DFT results

V_O–F complex near the a-SiO₂/a-InGaZnO₄ interface, model 2, distance from interface 1 into the amorphous InGaZnO₄: 6.6 Å by HSE06 (remark: one site in one model; a nearby site is lower; a lower state of another sort isn't counted; a lower structure may be missing; not checked against measurements) -> passivation reaction energy (negative if exothermic) exchanging atoms with F2 molecules (Fermi level at mid-gap of amorphous InGaZnO4) -4.15 eV, passivation reaction energy (negative if exothermic) from HF, releasing 1/2 H2 (Fermi level at mid-gap of amorphous InGaZnO4) -1.25 eV
O vacancy with added F near the amorphous Al₂O₃/amorphous InGaZnO₄ interface, distance from interface 1 into the amorphous InGaZnO₄: 1.5 Å by r2SCAN (remark: one site in one model; a nearby site is lower; a lower state of another sort isn't counted; a lower structure may be missing; not checked against measurements) -> passivation reaction energy (negative if exothermic) exchanging atoms with F2 molecules (Fermi level at mid-gap of amorphous InGaZnO4) -4.02 eV, passivation reaction energy (negative if exothermic) from HF, releasing 1/2 H2 (Fermi level at mid-gap of amorphous InGaZnO4) -1.20 eV
O vacancy with added F near the amorphous HfO₂/amorphous SiO₂ interface, distance from interface 1 into the amorphous HfO₂: 0.3 Å by HSE06 (remark: one site in one model; a lower structure may be missing; its depth differs with its charge; not checked against measurements) -> passivation reaction energy (negative if exothermic) exchanging atoms with F2 molecules (Fermi level at mid-gap of amorphous HfO2) -4.88 eV, passivation reaction energy (negative if exothermic) from HF, releasing 1/2 H2 (Fermi level at mid-gap of amorphous HfO2) -1.98 eV
an O vacancy with added 2 F near the interface of amorphous HfO2 on amorphous InGaZnO4, 2.4 Å into the amorphous InGaZnO4 from interface 1 by HISS (remark: one site in one model; includes a wider rearrangement of the stack; a lower structure may be missing; not checked against measurements) -> passivation reaction energy (negative if exothermic) exchanging atoms with F2 molecules (Fermi level at mid-gap of amorphous InGaZnO4) -3.92 eV, passivation reaction energy (negative if exothermic) from 2 HF, releasing H2 (Fermi level at mid-gap of amorphous InGaZnO4) 2.16 eV
O vacancy with added F near the amorphous Al₂O₃/amorphous In₃GaZn₂O₈ interface, distance from interface 2 into the amorphous Al₂O₃: 0.4 Å by HISS (remark: one site in one model; a nearby site is lower; a lower state of another sort isn't counted; includes a wider rearrangement of the stack; a lower structure may be missing; not checked against measurements) -> passivation reaction energy (negative if exothermic) exchanging atoms with F2 molecules (Fermi level at mid-gap of amorphous In3GaZn2O8) -3.60 eV, passivation reaction energy (negative if exothermic) from HF, releasing 1/2 H2 (Fermi level at mid-gap of amorphous In3GaZn2O8) -0.56 eV
Si dangling bond (backed by two Si and one O) with added F near the interface of HfO2/SiO2 on Si(001), 0.5 Å deep in Si, interface 4, bottom Si(001)/SiO₂ interface by r2SCAN (remark: one site in one model; the site was built around H, so may be tight; a lower structure may be missing; not checked against measurements) -> passivation reaction energy (negative if exothermic) exchanging atoms with F2 molecules (Fermi level at mid-gap of Si) -5.50 eV, passivation reaction energy (negative if exothermic) from HF, releasing 1/2 H2 (Fermi level at mid-gap of Si) -2.68 eV
near-interfacial N-DB (backed by 2 Si, F added) in the Si₃N₄/Si(001) stack, distance from interface 2 into the amorphous Si₃N₄: 0.6 Å by r2SCAN (remark: one site in one model; the site was built around H, so may be tight; a lower structure may be missing; not checked against measurements) -> passivation reaction energy (negative if exothermic) exchanging atoms with F2 molecules (Fermi level at mid-gap of Si) 0.52 eV, passivation reaction energy (negative if exothermic) from HF, releasing 1/2 H2 (Fermi level at mid-gap of Si) 3.33 eV
carbon on the oxygen site with added fluorine near the interface of a-HfO₂ on a-In₂O₃, distance from interface 1 into the amorphous In₂O₃: 6.4 Å by HISS (remark: one site in one model; includes a wider rearrangement of the stack; an unsure charge correction; not checked against measurements) -> passivation reaction energy (negative if exothermic) exchanging atoms with F2 molecules (Fermi level at mid-gap of amorphous In2O3) 0.49 eV, passivation reaction energy (negative if exothermic) from HF, releasing 1/2 H2 (Fermi level at mid-gap of amorphous In2O3) 3.53 eV
O vacancy with added 2 F near the interface of Si4O5N2 on Si(001), distance from interface 1 into the amorphous Si₄O₅N₂: 0.3 Å by r2SCAN (remark: one site in one model; not checked against measurements) -> passivation reaction energy (negative if exothermic) exchanging atoms with F2 molecules (Fermi level at mid-gap of Si) -8.48 eV, passivation reaction energy (negative if exothermic) from 2 HF, releasing H2 (Fermi level at mid-gap of Si) -2.85 eV
an O vacancy with added 2 F near the interface of amorphous Al2O3 on bixbyite In2O3(001), 1.9 Å into the amorphous Al2O3 from interface 1 by HISS (remark: one site in one model; includes a wider rearrangement of the stack; a lower structure may be missing; not checked against measurements) -> passivation reaction energy (negative if exothermic) exchanging atoms with F2 molecules (Fermi level at mid-gap of bixbyite In2O3) -4.25 eV, passivation reaction energy (negative if exothermic) from 2 HF, releasing H2 (Fermi level at mid-gap of bixbyite In2O3) 1.83 eV
a Ge dangling bond (backed by two Ge and one O) with added F near the interface of SiO2 on Ge(001), 0.6 Å into the Ge from interface 1 by r2SCAN (remark: one site in one model; the site was built around H, so may be tight; a lower structure may be missing; not checked against measurements) -> passivation reaction energy (negative if exothermic) exchanging atoms with F2 molecules (Fermi level at mid-gap of Ge) -3.87 eV, passivation reaction energy (negative if exothermic) from HF, releasing 1/2 H2 (Fermi level at mid-gap of Ge) -1.05 eV
As dangling bond (backed by one Al, one Ga and one In) with added F near the interface of Al2O3 on As-terminated In0.5Ga0.5As(001), in the In₀.₅Ga₀.₅As layer, 0.8 Å from its lower arsenic-terminated (001) boundary with Al₂O₃ (interface 2) by HISS (remark: one site in one model; the defect moves or rebonds away from this site; the site was built around H, so may be tight; a lower structure may be missing; the passivant doesn't stay bonded at the defect; not checked against measurements) -> passivation reaction energy (negative if exothermic) exchanging atoms with F2 molecules (Fermi level at mid-gap of In0.5Ga0.5As) -3.69 eV, passivation reaction energy (negative if exothermic) from HF, releasing 1/2 H2 (Fermi level at mid-gap of In0.5Ga0.5As) -0.65 eV
O vacancy with added F near the amorphous HfO₂/amorphous InGa₃Zn₂O₈ interface, distance from interface 2 into the amorphous InGa₃Zn₂O₈: 0.7 Å by HSE06 (remark: one site in one model; a lower structure may be missing; not checked against measurements) -> passivation reaction energy (negative if exothermic) exchanging atoms with F2 molecules (Fermi level at mid-gap of amorphous InGa3Zn2O8) -2.85 eV, passivation reaction energy (negative if exothermic) from HF, releasing 1/2 H2 (Fermi level at mid-gap of amorphous InGa3Zn2O8) 0.05 eV
O vacancy with added F near the interface of amorphous Al2O3 on β-Ga2O3(-201), 1.1 Å into the β-Ga2O3 from interface 1 by HISS (remark: one site in one model; not checked against measurements) -> passivation reaction energy (negative if exothermic) exchanging atoms with F2 molecules (Fermi level at mid-gap of β-Ga2O3) -4.89 eV, passivation reaction energy (negative if exothermic) from HF, releasing 1/2 H2 (Fermi level at mid-gap of β-Ga2O3) -1.85 eV
O vacancy with added 2 F near the interface of SiO2 on the polar faces of GaN, depth 0.7 Å in a-SiO₂ from interface 1 with the Ga face (0001) of GaN by HISS (remark: one site in one model; not checked against measurements) -> passivation reaction energy (negative if exothermic) exchanging atoms with F2 molecules (Fermi level at mid-gap of GaN) -9.39 eV, passivation reaction energy (negative if exothermic) from 2 HF, releasing H2 (Fermi level at mid-gap of GaN) -3.31 eV
an O vacancy with added 2 F near the interface of amorphous HfO2 on monolayer WSe2, 2.0 Å into the amorphous HfO2 from interface 1 by HSE06+D3(BJ) (remark: one site in one model; the defect moves or rebonds away from this site; includes a wider rearrangement of the stack; a lower structure may be missing; not checked against measurements) -> passivation reaction energy (negative if exothermic) exchanging atoms with F2 molecules (Fermi level at mid-gap of monolayer WSe2) -9.46 eV, passivation reaction energy (negative if exothermic) from 2 HF, releasing H2 (Fermi level at mid-gap of monolayer WSe2) -3.65 eV